Ru in P6_3/mmc, No. 194, random substitution of ruthenium by iridium, 6.2 per 100 lattice sites / r2SCAN on PBEsol geometries / estimated relative weight of Ru states in the Fermi-level PDOS: 95 % / estimated relative weight of Ir states in the Fermi-level PDOS: 5 %
W in Im-3m, randomly placed Ta atoms on W sites, 12.0 per 100 lattice sites / r2SCAN on PBEsol geometries / estimated relative weight of W states in the Fermi-level PDOS: 87 % / estimated relative weight of Ta states in the Fermi-level PDOS: 13 %
Cu in Fm-3m, No. 225, random substitution of copper by zirconium, 2.9 per 100 lattice sites / r2SCAN on PBEsol geometries / estimated relative weight of Cu states in the Fermi-level PDOS: 91 % / estimated relative weight of Zr states in the Fermi-level PDOS: 9 %
Ru65Ta35 with an amorphous structure, melt-quenched / r2SCAN on PBEsol geometries (remark: a learned potential made the glass) / rough Ru-derived fraction of the atom-projected DOS at the Fermi level: 75 % / rough Ta-derived fraction of the atom-projected DOS at the Fermi level: 25 %